Compound	Space group	System	Theory	Formation energy per atom [eV/atom]	observed
iron platinum nitride (Fe3PtN)	Pm-3m, no. 221	-	PBEsol	-0.21	-
Li2CoOSe	Pmma	-	r²SCAN	-1.31	-
NbIrGe	Pnma	-	PBE	-0.53	-
CoAsP2	Immm, no. 71	-	r²SCAN	-0.39	-
ZnMnO3	R3c	-	r2SCAN+U	-1.75	-
rubidium iodide	I4/mmm, no. 139	-	PBE	-1.47	RbI (cubic, Fm-3m): formation enthalpy -334 kJ/mol, or -1.73 eV/atom (298 K)
Mg-Pt-Al compound MgPtAl	F-43m, no. 216	-	r²SCAN	-0.78	-
lanthanum yttrium nitride (LaY2N3)	I4/mmm, no. 139	-	r²SCAN	-1.75	-
lithium copper cadmium bromide (LiCuCdBr4)	I-4, no. 82	-	PBE	-0.89	-
SrV2(P2)(PO4)2	C2/m, no. 12	-	r2SCAN+U	-2.09	-
barium beryllium phosphide (BaBe2P2)	P-3m1, no. 164	-	r2SCAN+rVV10	-0.73	-
neodymium tantalum nitride (Nd3Ta2N6)	I4/mmm, no. 139	-	r²SCAN	-1.59	-
lithium barium tungsten oxide (Li2BaW2O8)	P321, no. 150	-	r²SCAN	-2.58	-
sodium thallium bismuth fluoride (NaTl2BiF6)	Fm-3m, no. 225	-	r2SCAN+rVV10	-2.38	-
Hf4TiN4Cl	P-3m1, no. 164	no spin	PBE	-1.58	-
MDH	Pmc21, no. 26	-	r2SCAN+rVV10	-1.86	Mg(OH)2 (P-3m1): formation enthalpy -924.2 kJ/mol (298 K, crystalline)
lanthanum magnesium zirconium oxide (La2MgZrO6)	Fm-3m, no. 225	-	r²SCAN	-3.44	-
potassium niobium vanadium oxide (KNbV2O8)	Pnma, no. 62	-	r2SCAN+rVV10	-2.66	-
manganese palladium fluoride (MnPdF5)	P-1, no. 2	-	r²SCAN	-2.18	-
sodium tetrahydroaluminate	C2/m, no. 12	-	PBE	-0.11	NaAlH4 (I41/a): formation enthalpy -0.195 eV/atom (298 K, crystalline)
barium rhodium oxide (Ba3Rh2O7)	I4/mmm, no. 139	-	r²SCAN	-2.00	-
CuInSiS4	I-4, no. 82	-	r²SCAN	-0.70	-
sodium calcium arsenide (NaCaAs)	F-43m, no. 216	-	HSE06	-0.95	-
cesium yttrium copper antimonide (Cs2YCuSb2)	P-4m2, no. 115	-	r²SCAN	-0.67	-